Computed values

Task: estimate the HSE result for a (001) slab of dehydroxylated pyrophyllite (Al₂Si₄O₁₁) (P1̄) (top layer 2 O, then O, from the bulk band edges).
Answer: ionization potential 8.10 eV